crystal; method; remark; result; measured
ZrSi(111)/YF₃(010) interface; r2SCAN+rVV10 with HSE06 band edges; this method failed a lab check: a barrier's change between two metals on one substrate; "n-SBH 3.15 eV; p-SBH 7.16 eV"; -
Nb₂B₃(010)/hexagonal CdSe(112̄0) interface; r2SCAN+rVV10 with HSE06 band edges; this method failed a lab check: a barrier's change between two metals on one substrate; "n-SBH -0.108 eV; p-SBH 1.57 eV"; -
Au(110)/Sr₂ZnN₂(110) interface, coincidence cell 4; r2SCAN+rVV10 with HSE06 band edges; this method failed a lab check: a barrier's change between two metals on one substrate; "n-SBH 0.586 eV; p-SBH 1.04 eV"; -
Ge(111) contacted by Pt₂Si; r2SCAN with HSE06 band edges; -; "n-SBH 0.828 eV; p-SBH -0.176 eV"; -
SrNbO₃(101)/tetragonal ZrO₂(001) interface; r2SCAN+rVV10 with HSE06 band edges; this method failed a lab check: a barrier's change between two metals on one substrate; "n-SBH 0.773 eV; p-SBH 4.92 eV"; -
Cmcm BaPd(010) on F-43m BeS(110); r2SCAN+rVV10 with HSE06 band edges; this method failed a lab check: a barrier's change between two metals on one substrate; "n-SBH 0.352 eV; p-SBH 3.73 eV"; -
Ir₂P(110)/La₂Hf₂O₇(110) interface; r2SCAN+rVV10 with HSE06 band edges; this method failed a lab check: a barrier's change between two metals on one substrate; "n-SBH 2.52 eV; p-SBH 3.38 eV"; -
PdCoO₂(011̄2)/AlP(110) interface; r2SCAN+rVV10 with HSE06 band edges; this method failed a lab check: a barrier's change between two metals on one substrate; "n-SBH 1.03 eV; p-SBH 1.24 eV"; -
monolayer ZrS₂ supported on Mo(111); r2SCAN+rVV10 with HSE06 band edges; "the sheet didn't stay whole; this method failed a lab check: a barrier's change between two contacts, against spectra"; "n-SBH 0.535 eV; p-SBH 1.45 eV"; -
P63/mmc Cd(10-10) on Pnma LaAsTe(001); r2SCAN+rVV10 with HSE06 band edges; this method failed a lab check: a barrier's change between two metals on one substrate; "n-SBH 0.0775 eV; p-SBH 0.378 eV"; -
IrO₂(100)/rhombohedral LaAlO₃(101̄4) interface; r2SCAN+rVV10 with HSE06 band edges; this method failed a lab check: a barrier's change between two metals on one substrate; "n-SBH 2.46 eV; p-SBH 2.78 eV"; -
P-3m1 PtSe2(0001) on P63/mmc AgCoO2(0001); r2SCAN+rVV10 with HSE06 band edges; this method failed a lab check: a barrier's change between two metals on one substrate; "n-SBH 1.50 eV; p-SBH 1.29 eV"; -
monolayer ZrS₂ supported on Mg(0001); r2SCAN+rVV10 with HSE06 band edges; this method failed a lab check: a barrier's change between two contacts, against spectra; "n-SBH 0.339 eV; p-SBH 1.65 eV"; -
FeCo(110)/SnO₂(100) interface; r2SCAN+rVV10 with HSE06 band edges; this method failed a lab check: a barrier's change between two metals on one substrate; "n-SBH -0.346 eV; p-SBH 3.20 eV"; -
PtGe(101)/rhombohedral MoS₂(0001) interface; r2SCAN+rVV10 with HSE06 band edges; this method failed a lab check: a barrier's change between two metals on one substrate; "n-SBH 0.434 eV; p-SBH 0.977 eV"; -
monolayer WSi₂N₄ supported on Ni(100); r2SCAN+rVV10 with HSE06 band edges; this method failed a lab check: a barrier's change between two contacts, against spectra; "n-SBH 0.360 eV; p-SBH 2.33 eV"; -
monolayer PdS2 on 1T-TaSe2; r2SCAN+rVV10 with HSE06 band edges; this method failed a lab check: a barrier's change between two contacts, against spectra; "n-SBH 1.07 eV; p-SBH 1.17 eV"; -
monolayer GaS supported on NiAl(110); r2SCAN+rVV10 with HSE06 band edges; this method failed a lab check: a barrier's change between two contacts, against spectra; "n-SBH 1.10 eV; p-SBH 2.17 eV"; -
Ag(111)/β-gallia-structured Ga₂O₃(100) interface; r2SCAN+rVV10 with HSE06 band edges; -; n-SBH 0.495 eV; -
Pb(111)/tetragonal zirconia-structured ZrO₂(101) interface; r2SCAN+rVV10 with HSE06 band edges; -; n-SBH 1.30 eV; -
Bi₂Ir₂O₇(100)/Ag₂BaSnSe₄(001) interface; r2SCAN+rVV10 with HSE06 band edges; this method failed a lab check: a barrier's change between two metals on one substrate; "n-SBH 0.778 eV; p-SBH 0.0947 eV"; -
Rh(001)/TiO2-terminated SrTiO₃(001) interface; r2SCAN+rVV10 with HSE06 band edges; -; n-SBH 0.784 eV; -
IrGe(001)/Gd₃BiO₃(001) interface; r2SCAN+rVV10 with HSE06 band edges; "this method failed a lab check: a barrier's change between two metals on one substrate; 4f levels left out"; "n-SBH 1.04 eV; p-SBH -0.421 eV"; -
Cu₃Au(111)/Ta₂O₅(100) interface; r2SCAN+rVV10 with HSE06 band edges; -; n-SBH 0.581 eV; -
Ni₅Ge₃(100)/BaMg₂Sb₂(101̄1) interface; r2SCAN+rVV10 with HSE06 band edges; this method failed a lab check: a barrier's change between two metals on one substrate; "n-SBH 0.594 eV; p-SBH 0.572 eV"; -
Pt(001)/baddeleyite-structured HfO₂(111) interface; r2SCAN+rVV10 with HSE06 band edges; -; n-SBH 2.59 eV; Pt on HfO2: Schottky barrier for electrons = 3.3 eV (film, from band gap minus valence band offset, XPS)
Fm-3m ErSb(100) on R-3c CaCO3(0001); r2SCAN+rVV10 with HSE06 band edges; "this method failed a lab check: a barrier's change between two metals on one substrate; 4f levels left out"; "n-SBH 3.30 eV; p-SBH 3.83 eV"; -
P-6m2 WC(10-10) on P42/mnm FeF2(001); r2SCAN+rVV10 with HSE06 band edges; this method failed a lab check: a barrier's change between two metals on one substrate; "n-SBH 2.03 eV; p-SBH 1.68 eV"; -
BAs(001) contacted by HfB₂; r2SCAN with HSE06 band edges; "this method failed a lab check: a barrier's change between two contacts on one III–V crystal; this method failed a lab check: a barrier's change between two nitrides or other such compounds on Si or Ge"; "n-SBH 1.22 eV; p-SBH 0.536 eV"; -
CoSi₂(111)/NbBO₄(100) interface; r2SCAN+rVV10 with HSE06 band edges; this method failed a lab check: a barrier's change between two metals on one substrate; "n-SBH 0.427 eV; p-SBH 3.88 eV"; -
Pm-3m NiAl(110) on Fm-3m Li2Te(111); r2SCAN+rVV10 with HSE06 band edges; this method failed a lab check: a barrier's change between two metals on one substrate; "n-SBH 1.96 eV; p-SBH 0.957 eV"; -
Ni(001)/LiF(001) interface; r2SCAN+rVV10 with HSE06 band edges; -; n-SBH 6.11 eV; -